{"formula": "orthorhombic W₂Ru₅Co", "sg": "Amm2, No. 38", "case": "neutral Co vacancy defect, 32-atom cell, from the pure elements", "xc": "r2SCAN", "defect formation energy [eV]": 2.3}
{"formula": "(100)-oriented monoclinic Ga₄AlN₃P₂ surface", "sg": "C2, No. 5", "case": "7.7 Å film", "xc": "r2SCAN", "remark": "doubtful: the cells may differ in a second way, such as a distortion that only some of them made, so their differences needn't come from the stated change", "calculated band gap [eV]": 0.9}